| compound | system | theory | remark | result |
|---|---|---|---|---|
| otherwise pristine 2×1-reconstructed silicon (001) surface | band of the Sn-H stretch of SnH bonded to three Si (one mode per cell) at the reacting site before the step Cl* + H* → HCl(g) (at neighbouring atoms of two dimers in one row (Si-Cl and Sn-H)), computational cell 2.4 nm² in area | GGA-PBEsol | - | harmonic wavenumber 1812 cm-1 |
| (101) surface of α-cristobalite SiO2 with 4.9 NH2 groups per nm² | band of the C-C stretch of CH3 bonded to C (mixed with the N-C stretch of CH3 bonded to N; 2 modes per cell) at the reacting site after the step N-H* + Hf(NEtMe)4 → N-Hf(NEtMe)3* + HNEtMe, computational cell 1.6 nm² in area | rev-vdW-DF2 | such values missed their lab check in r2SCAN+rVV10; one of several forms of this termination; the product may have lower forms | harmonic wavenumber (intensity-weighted mean) 999 cm-1 |